DFT results

Ba7Ru2O12 [P21] | r2SCAN | formation energy ΔEcp relative to the most competing phases: 71 meV/atom
V13O16 [I-43m] | r2SCAN | formation energy ΔEcp relative to the most competing phases: 6 meV/atom | density of states at the Fermi level: 0.27 per eV per atom
Li12Mg3Si4 [I-43d] | r2SCAN | formation energy ΔEcp relative to the most competing phases: 18 meV/atom | density of states at the Fermi level: 0.08 per eV per atom
CsNaCaI4 [Pnma] | r2SCAN | formation energy ΔEcp relative to the most competing phases: 23 meV/atom
Ag3Au3Ge10P12 [R3m] | r2SCAN+rVV10 | formation energy ΔEcp relative to the most competing phases: 24 meV/atom
Ti5V2O13 [P-1] | r2SCAN+U | formation energy ΔEcp relative to the most competing phases: 14 meV/atom
Cs5RbIn2Bi2As2 [C2] | r2SCAN+rVV10 (remark: with spin-orbit coupling) | formation energy ΔEcp relative to the most competing phases: 31 meV/atom
double perovskite Bi2FeCrO6 | r2SCAN (remark: with spin-orbit coupling) | formation energy ΔEcp relative to the most competing phases: 31 meV/atom
Ti4TaN3 [Cmcm] | r2SCAN | formation energy ΔEcp relative to the most competing phases: 48 meV/atom | density of states at the Fermi level: 0.57 per eV per atom
WMo2Tc3Al [P4/mmm] | r2SCAN | formation energy ΔEcp relative to the most competing phases: 18 meV/atom | E_coh: 6.14 eV per atom | density of states at the Fermi level: 0.39 per eV per atom
ScBO3 [Cmcm] | r2SCAN | formation energy ΔEcp relative to the most competing phases: 34 meV/atom
MnHg2In4Pb2 [C2/m] | r2SCAN (remark: with spin-orbit coupling) | formation energy ΔEcp relative to the most competing phases: 72 meV/atom